Simulation summary

* SnCr2O4 (Ama2, no. 40): PBE+U total magnetic moment per atom 0.86 μB per atom
* Pb2HfNbO6 (P4/mmm, no. 123), -1% uniaxial strain along [001]: PBEsol mean transverse normal strain 0.257 %
* LaYSb2 (P4/mmm): LDA lowest optical phonon frequency at Γ (imaginary shown as negative) 62.20 cm-1
* ordered Hf0.5Zr0.5Al3 (I4mm, no. 107): RPBE DOS near E_F (about ±0.2 eV) 0.279 states/eV per atom